[HSE06 on r²SCAN geometries] AlN (space group P6_3mc), struck Al lattice atom, wurtzite, PKA bonded to 4 N, 192-atom supercell at 0 K, recoil along [-0.52 1 -0.48 0.13], 41° from the nearest bond direction, impact parameter 0.4 Å to the Al atom 3.1 Å ahead, single trajectory at 61.6 eV recoil energy (remark: not checked against measurements): highest potential energy of any trajectory frame, referenced to the ideal crystal = 46.82 eV
[LAK on r²SCAN geometries] a-InGaO (In:Ga = 1:2), O atom (bonded to 3 Ga; 3.70 Å from the defect) at interstitial H (charge -1; as a hydroxyl; nearest metals Ga at 2.4 Å, Ga at 2.6 Å, In at 2.6 Å, Ga at 2.7 Å and In at 3.0 Å) (remark: such values missed their lab check; a learned potential made the glass; metals trap two of the electrons, and in HSE06 such forms are almost never as stable as charge +1): ¹⁷O quadrupolar coupling constant C_Q = 5.78 MHz
[PBEsol + Kubo-Greenwood] Ir (space group Fm-3m), randomly distributed substitutional As on Ir sites, N_defects/N_sites = 12.0/100, static ions, directional average (remark: spin-orbit coupling, which is left out, would probably raise it): electrical resistivity in the T → 0 limit = 52.3 μΩ-cm, specific residual resistivity of the defects ρ_0/c = 4.4 μΩ cm per % of sites
[r²SCAN on HSE06 geometries] rock salt MgO, Ti_{Mg}–H_{i} center, charge 0, spin 1/2, about Cs symmetry, nucleus: Mg with 1 H at 1.84 Å and 6 O at 2.09 to 2.26 Å, 2.87 Å from the atom with the most spin, mean of 2 alike (remark: the isotropic part lacks core polarization): ²⁵Mg isotropic hyperfine coupling constant = 0.51 MHz, anisotropic ²⁵Mg hyperfine coupling constant b (A∥ = a + 2b) = -0.25 MHz
[r2SCAN] 4H-SiC (space group P6_3mc), Al_{Si}–C_{i} center, 4H, q = +1, Si site with 4 C at 1.89–1.90 Å and C site with 4 Si at 1.89 Å (remark: such values missed their lab check): C 1s XPS binding energy shift from the pristine host (initial-state approximation, one atom 1.0 Å away from the defect center) = 2.34 eV, C 1s XPS binding energy shift from the pristine host (initial-state approximation, one atom 1.7 Å away from the defect center) = 2.06 eV, initial-state chemical shift of the C 1s binding energy with respect to the defect-free host, averaged over 2 atoms located 2.2 Å from the center of the defect = -0.13 eV, C 1s XPS binding energy shift from the pristine host (initial-state approximation, one atom 2.6 Å away from the defect center) = -0.01 eV, C 1s XPS binding energy shift from the pristine host (initial-state approximation, one atom 3.1 Å away from the defect center) = 0.46 eV, C 1s XPS binding energy shift from the pristine host (initial-state approximation, one atom 3.2 Å away from the defect center) = 0.44 eV
[r²SCAN+rVV10] α-cristobalite SiO2(101) slab bearing 4.9 single silanols (≡Si-OH) per square nanometer of surface, band of the O-H stretch of hydrogen-bonded OH bonded to Si (one mode per cell) at the reacting site after the step O-H* + HfCl4 → O-HfCl3* + HCl, 1.6 nm² per periodic cell (remark: not checked against measurements; the product may have lower forms): surface-normal component of the infrared intensity per cell = 110 km/mol
[r2SCAN] amorphous oxide with a metal composition of In:Ga:Zn = 5:1:3, In atom (bonded to 5 O; to 6 O without the defect; 2.29 Å from the defect) at an O vacancy holding one H (charge +1; as H on metal; the missing O was bonded to 1 In, 1 Ga and 1 Zn; nearest metals Ga at 1.7 Å, Zn at 1.8 Å, In at 2.3 Å, Zn at 3.4 Å and In at 3.5 Å) (remark: such values missed their lab check, which had only other elements; a learned potential made the glass): ¹¹⁵In NQCC (C_Q) = 265 MHz, quadrupolar asymmetry = 0.68
[HSE06 ΔSCF on r²SCAN+rVV10 geometries] HfO2(-111) (monoclinic, hydroxylated, 2.3 terminal OH nm⁻² + 2.3 bridging OH nm⁻²), O atom (in C4H13N2OSn; bonded to H and Sn, and to Hf of the surface) of the adsorbed product of the step O-Sn(NMe2)3* + H2O → O-Sn(NMe2)2(OH)* + HNMe2 (earlier: Sn(NMe2)4 binds at O-H and loses NMe2 as HNMe2), at a coverage of 0.76/nm² (remark: its lab check passed, but had no case like this; the product may have lower forms): O 1s core-level binding energy (CLBE, from the surface's pre-adsorption vacuum level, aligned to one measured peak) = 537.42 eV, ΔE_B(O 1s) relative to the substrate line = 2.23 eV
[r²SCAN+rVV10] OH-terminated amorphous InGaZnO4 (6.9 OH nm⁻²), band of the symmetric C-H stretch of CH3 bonded to Si (the lower in wavenumber of 2 such; one mode per cell) at the reacting site after the step O-H* + O-SiMe2(NMe2)* → (O)2SiMe2* + HNMe2 (earlier: SiMe2(NMe2)2 binds at O-H and loses NMe2 as HNMe2), 1.2 nm² per periodic cell (remark: such values missed their lab check in r2SCAN+rVV10; one small patch, and a learned potential made the glass; the product may have lower forms): harmonic frequency = 2977 cm-1, Morse-corrected vibrational frequency = 2849 cm-1, harmonic freq. (deuterated, H → D) = 2138 cm-1
[harmonic transition-state theory on r²SCAN+rVV10//rev-vdW-DF2] the reaction Hf(NH3)I4* → Hf(NH2)(HI)I3* on Hf/N-terminated HfN(100) (remark: the same calculation in rev-vdW-DF2 missed its lab check on barriers): base-10 logarithm of the forward reaction rate constant in s⁻¹ at 200 °C = -3.9, base-10 logarithm of the forward reaction rate constant in s⁻¹ at 300 °C = -1.2, base-10 logarithm of the forward reaction rate constant in s⁻¹ at 400 °C = 0.8, log10 of the reverse rate coefficient in s⁻¹ at 300 °C = 10.1
[RPBE] dangling bond on an N atom bonded to three Ga, near the Al2SiO5–GaN(0001) interface, 1.1 Å into the GaN from interface 2, the N face, (000-1), of GaN against Al2SiO5, total charge 0, reaction: N-H + H′2 → N-H′ + HH′ (remark: one path at one site in one model; not checked against measurements): E_a,fwd = 1.51 eV, reverse reaction barrier = 1.51 eV, E_FS − E_IS = 0.00 eV
[DD-PBE0 on HSE06 geometries] sapphire (Al2O3), C_{O}–Zn_{Al} center, charge 0, spin 1/2, about C1 symmetry, nucleus: O with 4 Al at 1.83 to 1.98 Å, 2.5 Å from the atom with the most spin (remark: this charge is never the stable one): Fermi contact hyperfine coupling a_iso of ¹⁷O = -23.7 MHz, A_dip(¹⁷O) (A∥ = A_iso + 2A_dip) = -9.02 MHz, ¹⁷O quadrupole coupling constant = 2.67 MHz, N↑ − N↓ in the atom's Voronoi cell = 0.052 electrons
[r²SCAN+rVV10] H/Si(111) (H-capped everywhere but the reacting site), band of the wag of SiH2 bonded to Cl and Si (one mode per cell) at the reacting site after the step SiH2Cl2(g) → SiH2Cl* + Cl* (at two neighbouring top atoms (bare Si and bare Si)), 1.2 nm² per periodic cell (remark: not checked against measurements; the product may have lower forms): surface-normal component of the infrared intensity per cell = 81 km/mol
[DD-PBE0 on HSE06 geometries] HfSiO4 (space group I41/amd), Al on Si's site next to N on O's site, charge +1, spin 1/2, about C1 symmetry, nucleus: O with 1 Si at 1.63 Å and 2 Hf at 2.16 to 2.29 Å, 2.65 Å from the atom with the most spin (remark: this charge is never the stable one): Fermi contact hyperfine coupling a_iso of ¹⁷O = -4.15 MHz, A_dip(¹⁷O) (A∥ = A_iso + 2A_dip) = -2.50 MHz, ¹⁷O quadrupole coupling constant = 3.24 MHz, N↑ − N↓ in the atom's Voronoi cell = 0.013 electrons
[RPBE//rev-vdW-DF2] reaction Al(N(CH3)2)2(Cp)* → Al(N(CH3)2)(Cp)* + N(CH3)2* on Al/Cu-terminated θ-CuAl2(101) (remark: this method puts whole depositions too far uphill; the surface itself rearranges): reaction energy for separately adsorbed reactants and products = -0.50 eV
[r²SCAN with HSE06 band edges] ordered Mg0.125Zn0.875Se (space group F-43m), Ag_{i} center, ordered compound, μ_i set to the pure elements (remark: a lower state may be missing; not checked against measurements): formation energy with the Fermi level at midgap = 1.48 eV, thermodynamically stable charge state at E_F = E_VBM + E_g/2 = 1 e